Computed values

1. the aqueous cleavage of the Ge-N bond of GeF3-NH2 (a cluster model of the oxidised surface of a nitride of Ge) by OH⁻, 3 further explicit waters, etchant at 1 mol/L, associative path: PBE0-D3(BJ)/SMD//B3LYP-D4 (remark: this method missed its lab check) Gibbs free energy barrier at 25 °C (largest rise from the reactants or any preceding minimum) 46.7 kJ/mol, log10 of the per-bond transition state theory rate in s⁻¹ at 25 °C in 1 M etchant 4.6
2. Si cluster model Si(SiH₃)₃-H undergoing Si-H oxidation by H₂O₂ in water, stepwise oxidative pathway, 1 M etchant, 2 added explicit waters: ωB97M-V/C-PCM//B3LYP-D4 (remark: this method missed its lab check) Gibbs free energy barrier at 25 °C (largest rise from the reactants or any preceding minimum) 145.4 kJ/mol, log10 of the per-bond transition state theory rate in s⁻¹ at 25 °C in 1 M etchant -12.7
3. the aqueous cleavage of the Ge-Ge bond of Ge(GeH3)2(OH)-GeH3 (a cluster model of germanium) by HF with H3O⁺, 3 further explicit waters, etchant at 1 mol/L, its parts already together, an alternative to the lowest path found, direct path with no adduct: ωB97M-V/SMD//B3LYP-D4 (remark: this method missed its lab check; ωB97M-V's barriers for Ge and SiGe are far above those from measured etch rates) Gibbs free energy barrier at 25 °C (largest rise from the reactants or any preceding minimum) 149.1 kJ/mol
4. aqueous HF etching of the Si–O bond of Si(OH)₃-OC(O)CH₃ (cluster model of deposited SiO₂), 3 additional explicit water molecules, 1 M etchant, associative mechanism: LC-ωPBE-D3(BJ)/SMD//B3LYP-D4 (remark: this method missed its lab check) Gibbs free energy barrier at 25 °C (largest rise from the reactants or any preceding minimum) 41.0 kJ/mol, log10 of the per-bond transition state theory rate in s⁻¹ at 25 °C in 1 M etchant 5.6
5. aqueous cleavage of the Si-N bond of Si(OSi(OH)3)(OH)2-NHSiH3 (a cluster model of nitride with silica on it) by H3PO4 with H3O⁺, associative reaction path, 1 M etchant as a preformed complex, 3 added explicit waters: r²SCAN-D4/SMD//B3LYP-D4 (remark: this method missed its lab check; ωB97M-V's Si-N barriers are far below those from measured etch rates) Gibbs free energy barrier at 25 °C (largest rise from the reactants or any preceding minimum) 19.2 kJ/mol, log₁₀(k_TST/s⁻¹) per bond (25 °C, [preassociated etchant] = 1 M) 9.4
6. Si–N bond-breaking reaction between HF and Si(OH)₂-NH in the Si3N4 model ring Si(OH)₂NH(SiH₂NH) under aqueous conditions, microsolvated by 3 additional H2O, c(etchant) = 1 mol/L, direct path without an adduct: DLPNO-CCSD(T)/CBS//B3LYP-D4 plus ωB97M-V/SMD solvation (remark: this method missed its lab check; ωB97M-V's Si-N barriers are far below those from measured etch rates) Gibbs free energy barrier at 25 °C (largest rise from the reactants or any preceding minimum) 28.6 kJ/mol, log10 of the per-bond transition state theory rate in s⁻¹ at 25 °C in 1 M etchant 7.8
7. the aqueous cleavage of the In-N bond of In(OH)2(H2O)-NH2 (a cluster model of InN) by H3PO4, 3 further explicit waters, etchant at 1 mol/L, an alternative to the lowest path found, a path on which the metal first binds the new group: PBE0-D3(BJ)/SMD//B3LYP-D4 (remark: this method missed its lab check; the metal has fewer neighbors than in many solids, so may react far more easily than its film; the metal may hold too few waters; ωB97M-V's barriers on metals are below measured ones) Gibbs free energy barrier at 25 °C (largest rise from the reactants or any preceding minimum) 67.8 kJ/mol
8. rupture of the Si–N bond of Si(NH₂)₂F-NHSiH₃ (a molecular model of silicon nitride) by the HF₂⁻ anion together with the NH₄⁺ cation in water, associative alternative to the most favorable pathway found, 1 M etchant as a preformed complex, 3 added explicit waters: r²SCAN-D4/SMD//B3LYP-D4 (remark: this method missed its lab check; ωB97M-V's Si-N barriers are far below those from measured etch rates) Gibbs free energy barrier at 25 °C (largest rise from the reactants or any preceding minimum) 59.6 kJ/mol
9. the aqueous cleavage of the Si-Br bond of Si(SiH3)3-Br (a cluster model of silicon after a halogen's etch) by HO2⁻ (keeping its O-O bond), 3 further explicit waters, etchant at 1 mol/L, an alternative to the lowest path found, associative path: LC-ωPBE-D3(BJ)/SMD//B3LYP-D4 (remark: this method missed its lab check; rough, as a constrained structure stands in for a saddle) Gibbs free energy barrier at 25 °C (largest rise from the reactants or any preceding minimum) 24.5 kJ/mol
10. Si–O bond-breaking reaction of the OH⁻ anion with the silylated oxide or low-κ film model cluster Si(CH₂CH₂CF₃)(CH₃)₂-OSiH₃ in water, 3 additional explicit water molecules, 1 M etchant, associative mechanism: ωB97M-V/SMD//B3LYP-D4 (remark: this method missed its lab check) Gibbs free energy barrier at 25 °C (largest rise from the reactants or any preceding minimum) 69.7 kJ/mol, log10 of the per-bond transition state theory rate in s⁻¹ at 25 °C in 1 M etchant 0.6, log k2 (Eyring, per bond, k2 in M⁻¹ s⁻¹, 25 °C, infinite dilution) 0.6
11. the aqueous cleavage of the Si-N bond of Si(OH)3-NHSiH3 (a cluster model of silicon nitride) by acid hydrolysis with H3O⁺, 1 further explicit water, etchant at 1 mol/L, associative path: LC-ωPBE-D3(BJ)/SMD//B3LYP-D4 (remark: this method missed its lab check; with so few waters the barrier may be far off; ωB97M-V's Si-N barriers are far below those from measured etch rates) Gibbs free energy barrier at 25 °C (largest rise from the reactants or any preceding minimum) 26.3 kJ/mol, log10 of the per-bond transition state theory rate in s⁻¹ at 25 °C in 1 M etchant 8.2
12. Si-O hydrolysis aided by H2NCH2CH2NH2 (aqueous, SiO₂ modeled as the cluster Si(OSiH₃)₃-OH), etchant conc. 1 M, 3 added explicit waters, 2nd alternate to the lowest path located, associative type: PBE0-D3(BJ)/SMD//B3LYP-D4 (remark: this method missed its lab check) Gibbs free energy barrier at 25 °C (largest rise from the reactants or any preceding minimum) 70.3 kJ/mol
13. wet-etch step in which HCl in water breaks the Ge-O bond of the SiGe cluster model GeH(SiH₃)₂-OH, 1 mol dm⁻³ preassociated etchant, 3 further water molecules treated explicitly, direct adduct-free route, not the lowest-lying one located: ωB97M-V/SMD//B3LYP-D4 (remark: this method missed its lab check) Gibbs free energy barrier at 25 °C (largest rise from the reactants or any preceding minimum) 29.1 kJ/mol
14. aqueous cleavage of the Si-O bond of SiF-O at a corner of the cube Si8O12, whose other corners bear H (a cluster model of SiO2) by H3PO4, 3 additional explicit water molecules, 1 M etchant, associative mechanism: LC-ωPBE-D3(BJ)/SMD//B3LYP-D4 (remark: this method missed its lab check) Gibbs free energy barrier at 25 °C (largest rise from the reactants or any preceding minimum) 68.7 kJ/mol, log10 of the per-bond transition state theory rate in s⁻¹ at 25 °C in 1 M etchant 0.8
15. aqueous oxidation of the Si-Si bond of SiF-Si across the dimer of a nine-atom cage cut from Si(100) and capped with H (a cluster model of silicon) by HO2⁻, stepwise oxidative pathway, 1 M etchant, 3 added explicit waters: PBE0-D3(BJ)/SMD//B3LYP-D4 (remark: this method missed its lab check; rough, as its top isn't a saddle) Gibbs free energy barrier at 25 °C (largest rise from the reactants or any preceding minimum) 30.9 kJ/mol, log10 of the per-bond transition state theory rate in s⁻¹ at 25 °C in 1 M etchant 7.4
16. F⁻-induced Ge–O bond scission in the GeO₂ model cluster Ge(OH)₃-OGe(OH)₃ in water, 1 further explicit water, etchant at 1 mol/L, associative path: ωB97M-V/SMD//B3LYP-D4 (remark: this method missed its lab check; with so few waters the barrier may be far off) Gibbs free energy barrier at 25 °C (largest rise from the reactants or any preceding minimum) 61.1 kJ/mol, log10 of the per-bond transition state theory rate in s⁻¹ at 25 °C in 1 M etchant 2.1
17. oxidation reaction between H₂SO₅(aq) and the silicon-carbon bond of Si(OSiH₃)(OH)₂-CH₃ (cluster representation of a low-permittivity organosilicate), multi-step oxidation pathway, 3 extra explicit waters, 1 mol L⁻¹ pre-associated etchant: ωB97M-V/SMD//B3LYP-D4 (remark: this method missed its lab check; probably too high, as this functional overestimates saddles with a long O-O bond) Gibbs free energy barrier at 25 °C (largest rise from the reactants or any preceding minimum) 156.9 kJ/mol, log₁₀(k_TST/s⁻¹) per bond (25 °C, [preassociated etchant] = 1 M) -14.7
18. splitting of Si(CH₃)(OH)₂–CH₃ (a cluster mimicking low-k organosilica) at the Si–C bond by F⁻ in water, +3 explicit H2O, [etchant] = 1 mol/L, alternative to the lowest-barrier path, dissociative: ωB97M-V/SMD//B3LYP-D4 (remark: this method missed its lab check; rough, as a constrained structure stands in for a saddle) Gibbs free energy barrier at 25 °C (largest rise from the reactants or any preceding minimum) 204.0 kJ/mol
19. hydrolytic Si–N scission by the acid H₃O⁺(aq) in a Si(NH₂)₃-NH₂ cluster representing silicon nitride, 1 further explicit water, etchant at 1 mol/L, associative path: ωB97M-V/C-PCM//B3LYP-D4 (remark: this method missed its lab check; with so few waters the barrier may be far off; ωB97M-V's Si-N barriers are far below those from measured etch rates) Gibbs free energy barrier at 25 °C (largest rise from the reactants or any preceding minimum) 30.7 kJ/mol, log10 of the per-bond transition state theory rate in s⁻¹ at 25 °C in 1 M etchant 7.4
20. acidic Si–O hydrolysis (cluster: Si(CH₃)(OH)₂-OSiH₃, model for: low-k SiCOH, etchant: aq. H₃O⁺), 6 additional explicit water molecules, 1 M etchant, associative mechanism: r²SCAN-D4/SMD//B3LYP-D4 (remark: this method missed its lab check; probably too high, as the hydronium must stay beside the bond) Gibbs free energy barrier at 25 °C (largest rise from the reactants or any preceding minimum) 76.3 kJ/mol, log10 of the per-bond transition state theory rate in s⁻¹ at 25 °C in 1 M etchant -0.6
21. Si-N bond breaking in silicon nitride (modeled by the cluster Si(NH₂)₂(OH)-NH₂) by an aqueous F⁻/NH₄⁺ etchant, associative reaction path, 1 M etchant as a preformed complex, 3 added explicit waters: PBE0-D3(BJ)/SMD//B3LYP-D4 (remark: this method missed its lab check; ωB97M-V's Si-N barriers are far below those from measured etch rates) Gibbs free energy barrier at 25 °C (largest rise from the reactants or any preceding minimum) 36.6 kJ/mol, log₁₀(k_TST/s⁻¹) per bond (25 °C, [preassociated etchant] = 1 M) 6.4
22. aqueous cleavage of the Si-Sb bond of SiH2(OH)-SbH2 (a cluster model of antimony-doped silicon) by OH⁻ with N(CH3)4⁺, associative alternative to the most favorable pathway found, 1 M etchant as a preformed complex, 3 added explicit waters: LC-ωPBE-D3(BJ)/SMD//B3LYP-D4 (remark: this method missed its lab check) Gibbs free energy barrier at 25 °C (largest rise from the reactants or any preceding minimum) 61.3 kJ/mol
23. Si–H bond-breaking reaction of the model silicon cluster SiH(SiH₃)F-H with HF₂⁻ in water, 3 additional explicit water molecules, 1 M etchant, associative mechanism: ωB97M-V/SMD//B3LYP-D4 (remark: this method missed its lab check) Gibbs free energy barrier at 25 °C (largest rise from the reactants or any preceding minimum) 52.1 kJ/mol, log10 of the per-bond transition state theory rate in s⁻¹ at 25 °C in 1 M etchant 3.7, log k2 (Eyring, per bond, k2 in M⁻¹ s⁻¹, 25 °C, infinite dilution) 3.7
24. the aqueous cleavage of the Mo-N bond of MoO2(OH)-NHMoO2OH (a cluster model of the oxidised surface of a nitride of Mo) by water, 3 further explicit waters, in pure water, hydrolysis: LC-ωPBE-D3(BJ)/SMD//B3LYP-D4 (remark: this method missed its lab check; the metal has fewer neighbors than in many solids, so may react far more easily than its film; the metal may hold too few waters; ωB97M-V's barriers on metals are below measured ones; forms with a further bridge, which can be much lower, were left out) Gibbs free energy barrier at 25 °C (largest rise from the reactants or any preceding minimum) 23.5 kJ/mol, log10 of the pseudo-first-order Eyring rate constant per bond in s⁻¹ at 25 °C in pure water 8.7